First-principles data

hafnium(IV) nitride in I-43d, no. 220, ε_biax = +2.4% in the (001) plane / DFT (PBEsol) / energy relative to the unstrained cell: 4.176 meV/atom / mean in-plane stress, positive in tension: 2.329 GPa
potassium aluminum molybdate in P-3m1, no. 164, ε_biax = +1.2% in the (0001) plane / PET-OMat-S (machine-learned potential) / energy relative to the unstrained cell: 2.292 meV/atom / mean in-plane stress, positive in tension: 1.832 GPa
ordered Cd0.5Zn0.5S in R3m, no. 160, under uniaxial strain of -0.8% in the [0001] direction / PET-OMat-S (machine-learned potential) / energy relative to the unstrained cell: 0.441 meV/atom / uniaxial stress, positive in tension: -0.745 GPa
GdYGe2 in Amm2, no. 38, ε_biax = +1% in the (100) plane / PET-OMat-S (machine-learned potential) / energy relative to the unstrained cell: 2.040 meV/atom / mean in-plane stress, positive in tension: 1.377 GPa
CdHgSeTe in Pmm2, +3.6% shear strain between [001] and [010] / SevenNet-0 (machine-learned potential) / energy relative to the unstrained cell: 1.824 meV/atom / shear stress: 0.491 GPa
zinc-blende gallium arsenide in F-43m, no. 216, under uniaxial strain of +2% in the [111] direction / DFT (PBE) / energy relative to the unstrained cell: 3.406 meV/atom / uniaxial stress, positive in tension: 2.258 GPa
ordered Sn0.125Si0.875 in P-43m, no. 215, ε_biax = -1% in the (001) plane / DFT (LDA) / energy relative to the unstrained cell: 2.039 meV/atom / mean in-plane stress, positive in tension: -1.544 GPa
ordered Mg0.75Zn0.25O in R-3m, no. 166, under uniaxial strain of +1% in the [11-20] direction / MACE-MPA-0 (machine-learned potential) / energy relative to the unstrained cell: 0.741 meV/atom / uniaxial stress, positive in tension: 2.405 GPa
LaTaO4 in Cmc21, +1.5% shear strain between [100] and [010] / DFT (r2SCAN) / energy relative to the unstrained cell: 0.520 meV/atom / shear stress: 0.871 GPa
layered hexagonal AlN in P63/mmc, -0.75% biaxial strain in the (10-10) plane / DFT (PBE) / energy relative to the unstrained cell: 1.078 meV/atom / mean in-plane stress, positive in tension: -2.329 GPa
YScN2 in P3m1, no. 156, under uniaxial strain of +1% in the [0001] direction / DFT (PBE) / energy relative to the unstrained cell: 1.267 meV/atom / uniaxial stress, positive in tension: 3.360 GPa
La2ScAlO6 in R-3, no. 148, under uniaxial strain of +1% in the [1-100] direction, other dimensions fixed / PET-OMat-S (machine-learned potential) / energy relative to the unstrained cell: 1.069 meV/atom / uniaxial stress, positive in tension: 2.974 GPa
Hf2ZrNbO8 in P-4m2, +0.75% uniaxial strain along [110] / MACE-MPA-0 (machine-learned potential) / energy relative to the unstrained cell: 0.833 meV/atom / uniaxial stress, positive in tension: 3.130 GPa
silica in P6222, no. 180, ε_biax = -3% in the (10-10) plane / MACE-MPA-0 (machine-learned potential) / energy relative to the unstrained cell: 16.98 meV/atom / mean in-plane stress, positive in tension: -6.497 GPa
tetragonal rutile tin dioxide, ε_biax = -1.6% in the (001) plane / rigid-ion Morse (force field) / energy relative to the unstrained cell: 8.044 meV/atom / mean in-plane stress, positive in tension: -6.875 GPa
sodium lanthanum titanate in P4/mmm, no. 123, +1.12% shear deformation between [110] and [001] / DFT (PBEsol) / energy relative to the unstrained cell: 0.378 meV/atom / shear stress: 0.936 GPa